Simulation summary

According to optB86b-vdW, TaNbSe in P4/nmm, #129 (remark: doubtful: it includes the strain energy of another functional's geometry) has a mixing enthalpy with respect to P4/nmm Ta₂Se and P4/nmm Nb₂Se of -33.57 meV atom⁻¹.